Computed values

## NbV2Si (Ama2)
MS-PBEl results
calculated E$_g$: 0.0 eV

## Co$_2$PtPdSi$_2$ (P4mm), +2.25% uniaxial strain along [110]
hybrid DFT (HSE06) results
calculated E$_g$: 0.0 eV

## AuPS2 (Pm)
PBE0 results
calculated E$_g$: 2.1 eV

## cubic BaSi$_2$, +1% biaxial strain in the (111) plane
DFT (r2SCAN) results
calculated E$_g$: 0.2 eV
experiment: unstrained BaSi2 (phase not stated): band gap = 1.3 eV (indirect, approximate)

## K2Li4LaAcAs4 (C2/m), +1% biaxial strain in the (001) plane, other dimensions held
LAK results
calculated E$_g$: 1.5 eV

## Pb$_2$CdSnS$_4$ (Pmm2)
DFT (PBEsol) results
calculated E$_g$: 0.0 eV

## PdAg$_3$ (Pm$\bar{3}$m)
DFT-LDA results
calculated E$_g$: 0.0 eV

## beta-cristobalite SiO$_2$ (I$\bar{4}$2d), +1.6% biaxial strain in the (001) plane
hybrid DFT (HSE06) results
calculated E$_g$: 7.5 eV
experiment: unstrained SiO2 (phase not stated): band gap = 9.0 eV (300 K)

## ordered Ta$_{0.5}$Nb$_{0.5}$N (Amm2)
DFT (PBEsol) results
calculated E$_g$: 0.0 eV

## MgCd$_3$S$_2$Te$_2$ (P3m1)
WC results
remark: doubtful: the gap is so narrow that the bands may be crossed or inverted
calculated E$_g$: 0.1 eV

## ZrGeO$_4$ (Cmmm), at 4 GPa
hybrid DFT (HSE06) results
calculated E$_g$: 3.2 eV

## monoclinic HfO2 (P21/c), +1% uniaxial strain along [001]
HSE12 results
calculated E$_g$: 6.2 eV
experiment: unstrained HfO2 (monoclinic, P21/c): band gap = 5.7 eV

## NaLiIn$_2$O$_4$ (I$\bar{4}$)
hybrid DFT (HSE06) results
calculated E$_g$: 3.1 eV

## Li$_2$GeF$_6$ (P$\bar{3}$1m), on the lattice of Li2PbF6
DFT (r2SCAN) results
calculated E$_g$: 6.7 eV

## ordered Mg$_{0.2}$Cd$_{0.8}$Se (I$\bar{4}$m2), on the lattice of MgCd4S5
MGGAC results
calculated E$_g$: 2.5 eV

## HfZrSSe$_3$ (P1)
HSE06+D3(BJ) results
calculated E$_g$: 1.2 eV